DFT results

| Crystal | Space group | Method | net magnetization [Bohr magnetons per atom] |
|---|---|---|---|
| Li$_{2}$TiGeO$_{5}$ | P$\bar{1}$ | r2SCAN | 0.0 |
| half-Heusler ZrRhBi | - | r2SCAN+D4 | 0.0 |
| Ag3PS4 | I-43m | r2SCANh | 0.0 |
| Sn$_{2}$(BO$_{3}$)I | P321 | r2SCAN+rVV10 | 0.0 |